compound & symmetry & system & experiment & method & result \\
\hline
NiB & Pnma & - & NiB (orthorhombic, Cmcm): formation enthalpy -46.4 kJ/mol (298 K) & DFT-PBEsol & E$_{f}$ -0.30 eV per atom \\
BiSbSeTe$_{2}$ & C2/m, no. 12 & -3% isotropic strain within the (100) plane & - & DFT-HSE06 & calculated minimum direct energy gap 0.405 eV \\